Simulation summary

Calculations on the band of the Si-O stretch of OH bonded to Hf and Si (one mode per cell) at the reacting site after the step O-H* + Hf(NEtMe)4 → O-Hf(NEtMe)3* + HNEtMe on (101) surface of α-cristobalite SiO2 with 4.9 Q³ silanols/nm² (simulation cell of 1.6 nm²) with r²SCAN+rVV10 (remark: not checked against measurements; the product may have lower forms) yield a surface-normal component of the infrared intensity per cell of 100 km/mol.

With r²SCAN+rVV10, we obtain for the band of the bend of NH bonded to two Si (mixed with the antisymmetric Si-N stretch of NH bonded to two Si; one mode per cell) at the reacting site after the step O-H* + Hf(NMe2)4 → O-Hf(NMe2)3* + HNMe2 on β-Si3N4(0001) functionalized with OH at 6.0/nm² and NH at 6.0/nm² (simulation cell of 1.5 nm²) (remark: not checked against measurements; the product may have lower forms) a surface-normal component of the infrared intensity per cell of 3.0 km/mol.